Calculated properties

With transition-state theory on ωB97M-V//r²SCAN+rVV10, we obtain for the reaction SiMe3Cl → SiMe3* + Cl* (SiMe3Cl = chlorotrimethylsilane) on amorphous Al2O3 with 7.2 OH/nm² (1.11 nm² cell, gas at 10 Pa) (remark: r2SCAN+rVV10 missed its lab check on sticking probabilities; one patch of a glass that a learned potential made; the slab has a lower form; with estimated vibrations) a log10(k/s⁻¹) from the adsorbed state at 250 °C of 0.0.
With PBE0-D3(BJ)/SMD//B3LYP-D4, we obtain for the aqueous cleavage of the Si-O bond of Si(NH2)3-OSiH3 (a cluster model of silicon oxynitride) by OH⁻ (3 further explicit waters, etchant at 1 mol/L, associative path) (remark: this method missed its lab check; the change with temperature is unreliable) a per-bond log10 TST rate (rate in s⁻¹) for 1 M etchant at T = 80 °C of 1.2.
Calculations on bis(tert-butylimido)bis(dimethylamido)molybdenum adsorbed on a full inhibitor layer of acetic acid (bound by AcOH + OH* → C2H3O2* + H2O; 3.4 per nm²), less one molecule per cell, on amorphous SiO2 with 4.1 OH per nm² (1.45 nm² cell, gas at 10 Pa) with transition-state theory on ωB97M-V//r²SCAN+rVV10 (remark: not checked against measurements; one patch of a glass that a learned potential made; the slab has a lower form; with estimated vibrations) yield a log10(equilibrium coverage) of the molecularly adsorbed species at 250 °C, as a fraction of sites and with reactions neglected of -6.5.
With r²SCAN+rVV10, we obtain for a full inhibitor layer of hexafluoroacetylacetone (enol) (bound by Hhfac → C5HO2F6* + ½ H2) on Mo (110), bare (1.54 nm² cell, 2.6 molecules per nm²) a largest opening diameter after removal of the most weakly bound molecule of 3.6 Å, a fraction of surface area covered by the molecules' vdW spheres of 0.97, a largest gap diameter of 1.3 Å and a mean height of the topmost atoms of the molecules above the surface of 4.6 Å.
With r²SCAN + T-matrix and Boltzmann transport, we obtain for interstitial B in cubic diamond (carbon) (charge +1, no free-carrier scattering) (remark: this method missed its lab check on dopants that give free carriers) a 300 K lattice thermal conductivity at a defect density of 1E17 cm-3 of 2320 W m-1 K-1, a kL (300 K, defect conc. 1e18 cm⁻³) of 2160 W m-1 K-1, a kL (300 K, defect conc. 1e19 cm⁻³) of 1430 W m-1 K-1 and a κph (T = 300 K, N_def = 1 × 10²⁰ cm⁻³) of 563 W m-1 K-1.
With DD-RSH-CAM, we obtain for O incorporated on the Se sublattice in orthorhombic germanium monoselenide a shortest O–Ge bond length, q = 0 of 1.95 Å, an O displacement from the ideal lattice site, charge state 0 of 0.64 Å, a shortest O–Ge bond length, q = -2 of 1.79 Å and an O displacement from the ideal lattice site, charge state -2 of 0.91 Å.
With PBEsol, we obtain for the band of the symmetric Si-H stretch of SiH2 bonded to two Ge (one mode per cell) at the reacting site after the step SiH2(g) → SiH2* (at neighbouring atoms of two dimers in one row (bare Ge and bare Ge)) on clean Si(001)-2×1 (2.4 nm² cell) (remark: not checked against measurements; the product may have lower forms; rough, from few k-points) an infrared intensity per cell, sum of the two in-plane polarizations of 150 km/mol.
With LDA, we obtain for a rutile TiO2 supercell (8 formula units) with 1 Al and 1 V substituting for Ti atoms (lowest arrangement found, stress-free, space group P1, the ideal rutile cell's axes a ≤ b) (remark: not checked against measurements; undoped rutile TiO2 comes out much too soft; includes local shifts around the defects) an average Ti polar off-centering along a of 0.017 Å, a mean polar displacement Δ_Ti along b of 0.010 Å and an average c-axis polar displacement of titanium atoms of 0.031 Å.
With ωB97M-V/SMD//B3LYP-D4, we obtain for Si–N bond cleavage by aqueous H2PO4⁻ in the silicon nitride cluster model Si(OH)3-NH2 (3 further explicit waters, etchant at 1 mol/L, associative path) (remark: this method missed its lab check; ωB97M-V's Si-N barriers are far below those from measured etch rates) a Gibbs free energy of activation ΔG‡ at 25 °C for the greatest climb from the reactants or any previously reached minimum of 26.6 kJ/mol and a per-bond log10 TST rate (rate in s⁻¹) for 1 M etchant at T = 25 °C of 8.1.
Calculations on MoCl5 adsorbed on a full inhibitor layer of butanethiol (bound by BuSH + OH* → C4H9S* + H2O; 3.0 per nm²), less one molecule per cell, on hydroxylated monoclinic ZrO2(-111), with 4.5 bridging OH per nm² (1.33 nm² cell) with transition-state theory on optB88-vdW//r²SCAN+rVV10 (remark: not checked against measurements; with estimated vibrations) yield a molecular desorption activation energy from the local Arrhenius slope at 400 °C of 2.18 eV, a log10 of the rate constant for non-dissociative desorption in s⁻¹ at 250 °C of -3.3, a log10 of the rate constant for non-dissociative desorption in s⁻¹ at 400 °C of 1.4 and a log10 of the rate constant for non-dissociative desorption in s⁻¹ at 550 °C of 4.4.
Calculations on MgCp2 adsorbed on θ-TaN(0001), with a full layer of NH in the places of the next N (coverage 1.12 per nm², intact) with r²SCAN+rVV10 (remark: an idealized termination) yield a deformation energy of the surface of 0.02 eV, an adsorbate deformation energy of 0.01 eV, an adsorbate-slab interaction energy, excluding deformation energies of -0.61 eV and a nonlocal correlation contribution to the adsorption energy (dispersion) of -0.48 eV.
With ωB97M-V/SMD//B3LYP-D4, we obtain for the first transition state in the aqueous cleavage of the Si-N bond of SiH(NH2)2-NHSiH3 (a cluster model of hydrogen-rich nitride or polysilazane) by F⁻ (3 further explicit waters, etchant at 1 mol/L, associative path; at this point: Si-F forms) a WBI(Si–N_leaving) of 0.76, an IAO charge on the central Si atom of 1.49 e, a leaving-nitrogen IAO charge of -1.19 e and a Wiberg index of the developing Si···F bond of 0.13.